Computed values

Q: What does r2SCAN give for CrNi3Rh12 (space group P4/mmm)?
A: The total magnetic moment per atom is 0.35 μ_B/atom.

Q: What does r2SCAN+U give for K3Cu2NiF9 (space group C2)?
A: The total magnetic moment per atom is 0.00 μ_B/atom.